Compound, Space group, Case, Functional, Remark, 900 K Seebeck coefficient when doped to 1e+18 carriers per cubic centimeter [μV K⁻¹], 900 K Seebeck coefficient when doped to 1e+19 carriers per cubic centimeter [μV K⁻¹], 900 K Seebeck coefficient when doped to 1e+20 carriers per cubic centimeter [μV K⁻¹], 900 K Seebeck coefficient when doped to 1e+21 carriers per cubic centimeter [μV K⁻¹]
weberite-type Ag2MgGaF7, -, p-type conduction, HSE06 + SOC, "The holes are so heavy that they may hop rather than move in bands, which the calculation assumes", 877, 679, 480, 280
ordered Hf0.25Zr0.75O2, P-1, free carriers (electrons), HSE06 + SOC, -, -737, -539, -342, -158
YOF, P2_1/c, free carriers (electrons), HSE06 + SOC, -, -567, -370, -188, -90
ordered Mg0.8Cd0.2Te, P3m1, p-type conduction, r2SCAN + SOC, -, 545, 351, 182, 84
Ag3O (silver oxide), P-31m, p-type conduction, HSE06 + SOC, -, -84, -80, -29, 116
LaCuSn intermetallic, P6_3/mmc, p-type conduction, r2SCAN + SOC, "The undoped crystal's own electrons and holes change the coefficient by 10 μV/K or more up to 10²⁰ per cm³ at 300 K, up to 10²¹ at 600 K and up to 10²¹ at 900 K, and the second set's often at heavier doping and lower temperature too. Those values, of which some even have their sign reversed, hang on the overlap, and on giving electrons and holes the same relaxation time. r2SCAN can close a real gap. HSE06 gives these bands no gap", -23, -23, -21, 10
Cu2O (copper oxide), Fd-3m, free carriers (electrons), r2SCAN + SOC, "The undoped crystal's own electrons and holes change the coefficient by 10 μV/K or more up to 10¹⁸ per cm³ at 900 K, and the second set's often at heavier doping and lower temperature too. Those values hang on the gap, and on giving electrons and holes the same relaxation time. r2SCAN usually makes a gap too narrow. HSE06 gives these bands a gap of 2.55 eV", -630, -445, -251, -88
ordered Mg0.5Hg0.5O, R-3m, free carriers (electrons), HSE06 + SOC, -, -693, -495, -298, -117
ZnIn3AsTe4, P1, p-type conduction, r2SCAN + SOC, "The undoped crystal's own electrons and holes change the coefficient by 10 μV/K or more up to 10¹⁸ per cm³ at 900 K, and the second set's often at heavier doping and lower temperature too. Those values hang on the gap, and on giving electrons and holes the same relaxation time. r2SCAN usually makes a gap too narrow. HSE06 gives these bands a gap of 1.20 eV", 594, 418, 229, 83
Sr(BrO3)2·H2O, C2/c, electrons, HSE06 + SOC, -, -743, -545, -347, -153
β-BeO, -, p-type conduction, HSE06 + SOC, -, 794, 596, 398, 208
Ag2CdSnTe4 (silver cadmium tin telluride), I-42m, p-type conduction, r2SCAN + SOC, "The undoped crystal's own electrons and holes change the coefficient by 10 μV/K or more up to 10¹⁹ per cm³ at 300 K, up to 10¹⁹ at 600 K and up to 10²⁰ at 900 K, and the second set's often at heavier doping and lower temperature too. Those values, of which some even have their sign reversed, hang on the gap, and on giving electrons and holes the same relaxation time. r2SCAN usually makes a gap too narrow. HSE06 gives these bands a gap of 0.38 eV", -62, -6, 191, 102
Rb2ThF6 (rubidium thorium fluoride), P-62m, p-type conduction, r2SCAN + SOC, "The holes are so heavy that they may hop rather than move in bands, which the calculation assumes", 904, 706, 508, 310
B-Ta2O5, -, p-type conduction, HSE06 + SOC, -, 819, 621, 423, 232
ZnMoN2 (zinc molybdenum nitride), P6_3/mmc, free carriers (electrons), r2SCAN + SOC, "The undoped crystal's own electrons and holes change the coefficient by 10 μV/K or more up to 10¹⁸ per cm³ at 600 K and up to 10¹⁹ at 900 K, and the second set's often at heavier doping and lower temperature too. Those values hang on the gap, and on giving electrons and holes the same relaxation time. r2SCAN usually makes a gap too narrow. HSE06 gives these bands a gap of 0.98 eV", -137, -293, -316, -145
BaY2PdO5, P4/mbm, holes, HSE06 + SOC, -, 851, 652, 454, 257
Cu3AsO4, P-43m, holes, r2SCAN + SOC, "The undoped crystal's own electrons and holes change the coefficient by 10 μV/K or more up to 10²¹ per cm³ at 300 K, up to 10²¹ at 600 K and up to 10²¹ at 900 K, and the second set's often at heavier doping and lower temperature too. Those values, of which some even have their sign reversed, hang on the overlap, and on giving electrons and holes the same relaxation time. r2SCAN can close a real gap. HSE06 gives these bands a gap of 0.36 eV", -24, -24, -23, -16
CoPSe, P21/c, holes, HSE06 + SOC, -, 489, 376, 191, 63
monoclinic SiAs, -, free carriers (electrons), r2SCAN + SOC, "The undoped crystal's own electrons and holes change the coefficient by 10 μV/K or more up to 10¹⁸ per cm³ at 900 K, and the second set's often at heavier doping and lower temperature too. Those values hang on the gap, and on giving electrons and holes the same relaxation time. r2SCAN usually makes a gap too narrow. HSE06 gives these bands a gap of 1.51 eV", -690, -503, -312, -146
VFe4AlSi2 (vanadium iron aluminum silicide), R-3m, free carriers (electrons), r2SCAN + SOC, "The undoped crystal's own electrons and holes change the coefficient by 10 μV/K or more up to 10¹⁹ per cm³ at 600 K and up to 10²⁰ at 900 K, and the second set's often at heavier doping and lower temperature too. Those values, of which some even have their sign reversed, hang on the gap, and on giving electrons and holes the same relaxation time", 303, 247, -326, -332
LiNb3O8 (lithium niobium oxide), P2_1/c, free carriers (electrons), r2SCAN + SOC, "The electrons are so heavy that they may hop rather than move in bands, which the calculation assumes", -801, -602, -404, -206
Cs2Pb(NO3)2Cl2, I4_1/amd, free carriers (electrons), r2SCAN + SOC, -, -594, -395, -198, -39
PtSiSb, Pbca, electrons, r2SCAN + SOC, "The undoped crystal's own electrons and holes change the coefficient by 10 μV/K or more up to 10¹⁸ per cm³ at 300 K, up to 10²⁰ at 600 K and up to 10²⁰ at 900 K, and the second set's often at heavier doping and lower temperature too. Those values, of which some even have their sign reversed, hang on the gap, and on giving electrons and holes the same relaxation time. HSE06 gives these bands a gap of 0.40 eV", 109, 81, -129, -122
ordered Mg0.5Hg0.5S, R3m, p-type conduction, HSE06 + SOC, -, 713, 514, 317, 132